Within PBE0, the (V$_{O}$–In$_{Hf}$) defect complex in baddeleyite-type hafnium oxide is found to have a binding energy (In$_{Hf}^{0}$ + V$_{O}^{2+}$ → (In$_{Hf}$-V$_{O}$)$^{2+}$, isolated defects minus complex) of 0.69 eV, a binding energy (In$_{Hf}^{-}$ + V$_{O}^{2+}$ → (In$_{Hf}$-V$_{O}$)$^{+}$, isolated defects minus complex) of 1.05 eV, a binding energy (In$_{Hf}^{-}$ + V$_{O}^{0}$ → (In$_{Hf}$-V$_{O}$)$^{-}$, isolated defects minus complex) of 1.65 eV, a binding energy (In$_{Hf}^{-}$ + V$_{O}^{-}$ → (In$_{Hf}$-V$_{O}$)$^{2-}$, isolated defects minus complex) of 1.51 eV and a binding energy (In$_{Hf}^{-}$ + V$_{O}^{2-}$ → (In$_{Hf}$-V$_{O}$)$^{3-}$, isolated defects minus complex) of 1.48 eV.
The (Si$_{Zr}$–N$_{O}$) defect complex in monoclinic zirconia was studied in r2SCAN (remark: N_O–Si_Zr(+5) can rearrange into a lower defect; N_O–Si_Zr(+5) may not be converged), where its binding energy (N$_{O}^{5+}$ + Si$_{Zr}^{0}$ → (N$_{O}$-Si$_{Zr}$)$^{5+}$, isolated defects minus complex) equals 2.33 eV.
Within HSE06, the (C$_{O}$–C$_{Al}$) defect complex in alpha-alumina (remark: the host may rearrange around C_Al–C_O(+7); C_Al–C_O(+7) may not be converged; C_O(+6) may not be converged; a level of C_Al–C_O may be missing) is found to have a binding energy (C$_{Al}^{+}$ + C$_{O}^{6+}$ → (C$_{Al}$-C$_{O}$)$^{7+}$, isolated defects minus complex) of 0.72 eV.
Within HSE06, the (N$_{Si}$–Au$_{Si}$) defect complex in diamond cubic silicon in Fd$\bar{3}$m, no. 227 is found to have a binding energy (p-type limit, E$_{F}$ = E$_{v}$, isolated defects minus complex) of 1.25 eV, a binding energy (E$_{F}$ = E$_{v}$ + E$_{g}$/2, isolated defects minus complex) of 1.72 eV, a binding energy (n-type limit, E$_{F}$ = E$_{c}$, isolated defects minus complex) of 1.43 eV and a binding energy (neutral pair from neutral constituents, isolated defects minus complex) of 1.72 eV.
Al on Ge's site next to Al on Ge's site in alpha-quartz GeO2 in P3121 was studied in HSE06 (remark: the host may rearrange around Al_Ge–Al_Ge(+1); a lower state of Al_Ge–Al_Ge(+1) may be missing), where its binding energy (Al$_{Ge}^{0}$ + Al$_{Ge}^{+}$ → (Al$_{Ge}$-Al$_{Ge}$)$^{+}$, isolated defects minus complex) equals 1.60 eV.
A vacancy of Si next to interstitial Li in α-quartz SiO2 in P3221 was studied in r2SCAN (remark: v_Si(-3) may not be converged), where its binding energy (V$_{Si}^{3-}$ + Li$_{i}^{+}$ → (V$_{Si}$-Li$_{i}$)$^{2-}$, isolated defects minus complex) equals 5.20 eV.
Within HSE06, the (Ti$_{Hf}$–Ga$_{Hf}$) defect complex in monoclinic HZO in Pc, no. 7 (alloy in an ordered configuration) (remark: the host may rearrange around Ga_Hf–Ti_Hf(+2); the host may rearrange around Ga_Hf(+1); the host may rearrange around Ti_Hf(+2)) is found to have a binding energy (Fermi level at the host's own trapped hole's level, isolated defects minus complex) of 0.15 eV.
Within r2SCAN, the (As$_{Si}$–Al$_{Si}$) defect complex in 4H-silicon carbide in P6$_{3}$mc, no. 186 is found to have a binding energy (Al$_{Si}^{-}$ + As$_{Si}^{+}$ → (Al$_{Si}$-As$_{Si}$)$^{0}$, isolated defects minus complex) of 0.44 eV.
Within HSE06, B on Al's site next to Zr on Al's site in wurtzite AlN in P63mc (remark: some electrons of B_Al–Zr_Al(-2) may be the host's own) is found to have a binding energy (n-type limit, E$_{F}$ = E$_{c}$, isolated defects minus complex) of 0.74 eV.